Computed values

Task: estimate the rev-vdW-DF2 result for CCCC on the Si-terminated (10-12) surface of TaSi₂.
Answer: shortest interfacial C–Si bond, adsorbate C to surface Si 1.81 Å, shortest interfacial C–Ta bond, adsorbate C to surface Ta 2.23 Å and maximum C-C bond length within the adsorbate 1.48 Å

Q: What does rev-vdW-DF2 give for CN/CoSi₂(111) (Si-terminated, Si precoverage 16.1 nm⁻²) (1.12 nm² cell)?
A: The shortest interfacial C–Si bond, adsorbate C to surface Si is 1.84 Å and the r(C–N) within the adsorbate is 1.17 Å.

Task: estimate the rev-vdW-DF2 result for adsorbed CCCC on Ni/Si-terminated NiSi(111).
Answer: shortest interfacial C–Si bond, adsorbate C to surface Si 1.83 Å, shortest interfacial C–Ni bond, adsorbate C to surface Ni 1.98 Å and maximum C-C bond length within the adsorbate 1.46 Å

Q: What does rev-vdW-DF2 give for SiICH₂CHCH₂ on the Si-terminated (111) surface of NiSi₂?
A: The shortest interfacial C–Si bond, adsorbate C to surface Si is 1.98 Å, the shortest Si(adsorbate)–Si(surface) bond length is 2.41 Å, the shortest interfacial Si–Ni bond, adsorbate Si to surface Ni is 2.43 Å, the maximum C-C bond length within the adsorbate is 1.57 Å, the r(C–Si) within the adsorbate is 1.91 Å and the r(Si–I) within the adsorbate is 2.54 Å.

Q: What does rev-vdW-DF2 give for CH₃CCH on the Si-terminated (111) surface of C54-phase TiSi₂?
A: The shortest interfacial C–Si bond, adsorbate C to surface Si is 1.87 Å, the shortest interfacial C–Ti bond, adsorbate C to surface Ti is 2.42 Å, the r(C–H) within the adsorbate is 1.10 Å and the maximum C-C bond length within the adsorbate is 1.51 Å.

Task: estimate the rev-vdW-DF2 result for CH3C(CH2)(CH3)N adsorbed on Si-terminated tetragonal MoSi2(112) precovered with 7.3 N per nm² (1.24 nm² cell) (remark: the surface itself rearranges; the layer rearranges into a higher form than its reference, and a lower one may exist; the layer has a lower arrangement that the search missed; may include a further rebuilding of the surface).
Answer: shortest interfacial C–Si bond, adsorbate C to surface Si 1.90 Å, shortest interfacial N–Si bond, adsorbate N to surface Si 1.73 Å, maximum C-C bond length within the adsorbate 1.55 Å and r(C–N) within the adsorbate 1.49 Å

Q: What does rev-vdW-DF2 give for CH₂CCH on the Si-terminated IrSi(011) surface (axes b < a < c)?
A: The shortest interfacial C–Si bond, adsorbate C to surface Si is 1.85 Å, the shortest interfacial C–Ir bond, adsorbate C to surface Ir is 2.24 Å, the r(C–H) within the adsorbate is 1.09 Å and the maximum C-C bond length within the adsorbate is 1.51 Å.

Task: estimate the rev-vdW-DF2 result for CHCHCC on the Si-terminated PtSi(011) surface (axes b < a < c).
Answer: shortest interfacial C–Si bond, adsorbate C to surface Si 1.80 Å, maximum C-C bond length within the adsorbate 1.40 Å and longest C-H bond length in the adsorbate 1.10 Å

Task: estimate the rev-vdW-DF2 result for surface-bound CH₂CHCHC on silicon-terminated tetragonal WSi₂(112) (remark: the surface itself rearranges).
Answer: shortest interfacial C–Si bond, adsorbate C to surface Si 1.88 Å, shortest interfacial C–W bond, adsorbate C to surface W 2.24 Å, maximum C-C bond length within the adsorbate 1.51 Å and longest C-H bond length in the adsorbate 1.11 Å

Q: What does rev-vdW-DF2 give for HCN on the Si-terminated (10-12) surface of NbSi₂?
A: The shortest interfacial C–Si bond, adsorbate C to surface Si is 1.87 Å, the shortest interfacial C–Nb bond, adsorbate C to surface Nb is 2.37 Å, the shortest interfacial N–Si bond, adsorbate N to surface Si is 1.82 Å, the shortest interfacial N–Nb bond, adsorbate N to surface Nb is 2.28 Å, the r(C–H) within the adsorbate is 1.10 Å and the r(C–N) within the adsorbate is 1.40 Å.

Q: What does rev-vdW-DF2 give for CH2C adsorbed on Si-terminated TiSi(210) (axes b < c < a)?
A: The shortest interfacial C–Si bond, adsorbate C to surface Si is 1.91 Å, the shortest interfacial C–Ti bond, adsorbate C to surface Ti is 2.06 Å, the d_C–C of the adsorbed species is 1.38 Å and the longest C-H bond length in the adsorbate is 1.10 Å.

Q: What does rev-vdW-DF2 give for CCHCHCHCHC on the Si-terminated (110) surface of Mo₅Si₃?
A: The shortest interfacial C–Si bond, adsorbate C to surface Si is 1.84 Å, the shortest interfacial C–Mo bond, adsorbate C to surface Mo is 2.36 Å and the maximum C-C bond length within the adsorbate is 1.44 Å.

Task: estimate the rev-vdW-DF2 result for CHC on the Co/Si-terminated (100) surface of CoSi at an initial SiCl coverage of 9.4 nm⁻² (1.17 nm² cell) (remark: the layer rearranges into a higher form than its reference, and a lower one may exist).
Answer: shortest interfacial C–Si bond, adsorbate C to surface Si 1.90 Å, shortest interfacial C–Co bond, adsorbate C to surface Co 1.90 Å, d_C–C of the adsorbed species 1.40 Å and r(C–H) within the adsorbate 1.10 Å